Calculated properties

At the SOGGA11 level, AuYSrSe2S (space group Pm) (remark: doubtful: the cell and its end members may not have kept one structure) shows a mixing energy relative to SrYAuSe3 and SrYAuS3 in the P21/m structure of 12.29 meV per atom.